DFT results

r2SCAN, of the electrons alone, at long wavelengths gives BaBAsO5 [P3121] a birefringence Δn of 0.030 and a n of 1.716.

Boltzmann equation in r2SCAN+rVV10, with Mg's mass set to 200.6 predicts that Mg2HgSe3 [Cc] (temperature: 300, mass of: Mg, mass: 200.6) has a Γ_4ph/Γ_total of heat-carrying phonons at 300 K (r2SCAN, BTE, mass of one element changed) of 34.5 %, a mean free path Λ_50 at which the normalized cumulative κ_lat reaches 0.5 (r²SCAN BTE, one element's mass modified, T = 300 K) of 35.6 nm, a lattice thermal conductivity along the a axis at 300 K from the Boltzmann transport equation in r2SCAN with the atomic mass of one element changed of 1.69 W m⁻¹ K⁻¹, a b-axis lattice thermal conductivity at 300 K (BTE, r2SCAN) with the atomic mass of one element changed of 1.52 W m⁻¹ K⁻¹ and a lattice thermal conductivity along the c axis at 300 K (BTE, r2SCAN, one element's mass modified) of 1.78 W m⁻¹ K⁻¹.